First-principles data

Within r2SCAN with hybrid band edges, the a-Zr0.8Mg0.2O1.54N0.17/gallium nitride heterojunction (remark: a learned potential made the glass) is found to have a hole barrier of 0.615 eV.
a film of crystalline tungsten mononitride on a-HfSiO4, interfacial oxygen 7 nm⁻² was studied in r2SCAN with HSE06 band edges (remark: a learned potential made the glass; doubtful), where its hole barrier equals 3.212 eV.
a film of crystalline W3HfC4 on a-HfO2, interfacial oxygen 2 nm⁻² was studied in r2SCAN with HSE06 band edges (remark: a learned potential made the glass; doubtful), where its hole barrier equals 3.055 eV.
Within r2SCAN with HSE06 band edges, a film of crystalline NbScC2 on a-Al2O3, interfacial oxygen 4.5 nm⁻² (remark: a learned potential made the glass; doubtful) is found to have a hole barrier of 4.60 eV.
a film of Hf3Mn on a-HfO2 was studied in r2SCAN with HSE06 band edges (remark: a learned potential made the glass; doubtful), where its hole barrier equals 4.319 eV.
Within r2SCAN with hybrid band edges, amorphous Ga0.5Si0.5O1.5N0.17 on 4H-SiC (remark: a learned potential made the glass) is found to have a hole barrier of 2.559 eV.
a film of AgNi on a-Al2O3 was studied in r2SCAN with HSE06 band edges (remark: a learned potential made the glass; doubtful), where its hole barrier equals 4.313 eV.
Within r2SCAN with HSE06 band edges, crystalline CuIr on amorphous Al2O3 with 4.5 O/nm² between them (remark: a learned potential made the glass; doubtful) is found to have a hole barrier of 2.432 eV.
Within r2SCAN with HSE06 band edges, crystalline ScTaC2 on amorphous Al2O3 with 2 O/nm² between them (remark: a learned potential made the glass; doubtful) is found to have a hole barrier of 4.408 eV.
the a-Nb0.8Ge0.2O2.4/4H-SiC heterojunction was studied in r2SCAN with hybrid band edges (remark: a learned potential made the glass), where its hole barrier equals 2.569 eV.
Within r2SCAN with HSE06 band edges, Ru3W on amorphous ZrO2 (remark: a learned potential made the glass; doubtful) is found to have a hole barrier of 3.564 eV.
Within r2SCAN with hybrid band edges, the a-Sr0.8Nb0.2O1.3/gallium nitride heterojunction (remark: a learned potential made the glass) is found to have a hole barrier of 0.343 eV.